Calculated properties

Si$_9$C (Imm2), +2.25% shear strain between [001] and [010] / LDA / density of states within about 0.2 eV of the Fermi level: 0.040 states/eV per atom